Si4CSn2Ge (P1) (Cm order with 100% unlike pairs) was studied in DFT-HSE06, where its DOS near E_F (about ±0.4 eV) equals 0.135 states/eV per atom.